Computed values

[PBE+D2] B1 lithium hydride, under biaxial strain of -2.4% in the (111) plane: calculated direct gap E_g,dir = 2.798 eV
[GGA-PBEsol] W5Co2MnNi2 (P4/mmm): N(E) within ~0.2 eV of E_F = 1.168 states/eV per atom
[vdW-DF-cx] TaScLa2 (Pmm2, orthorhombic): N(E) within ~0.2 eV of E_F = 1.327 states/eV per atom
[rVV10] PtTaSe4 (P2/m, monoclinic): density = 8.151 g/cm^3, average nearest-neighbor distance = 2.601 angstrom, length of lattice vector a = 5.925 angstrom, b lattice parameter = 3.710 angstrom, lattice constant c = 6.412 angstrom, β (conventional cell) = 90.16 °
[PBE0] SnPb2SeTe2 (P-3m1): calculated electronic band gap = 1.03 eV
[r²SCAN] Zn4GeSi3N8 (P-4, tetragonal), under biaxial strain of +1.6% in the (110) plane, other dimensions fixed: total energy per atom referenced to zero strain = 8.090 meV per atom, mean in-plane stress σ_∥ (positive = tensile) = 7.683 GPa
[LDA] SiGe3C4 (P-43m, cubic), under biaxial strain of -1.5% in the (111) plane: cell volume per atom = 11.0 Å³/atom
[r²SCAN] Ti2HfSr3O9 (P4/mmm, tetragonal), +2.4% strain applied along the [001] axis: hole effective mass m_h* harmonically averaged over directions = 1.650 mₑ, total energy per atom referenced to zero strain = 6.496 meV per atom, uniaxial stress (tension positive) = 6.858 GPa